Simulation summary

crystal  system  theory  remark  distance from Al to its nearest bonded O neighbour [Å]  length of the longest aluminum–oxygen bond [Å]  Al–O bond length to the adsorbate [Å]
non-crystalline Al2O3 carrying 7.2 OH per nm² of surface  surface Al atom (bonded to 4 O, and to O of the adsorbate; 3.2 Å below the adsorbate-free surface's top heavy atom; one of 2 alike) beside reacted MeCHO (bonded to the surface, from which H2O came loose), 0.90 nm⁻² coverage  r2SCAN+rVV10  one small patch, and a learned potential made the glass; the surface is metastable, as it has a lower form; other products may be lower  1.76  2.16  1.89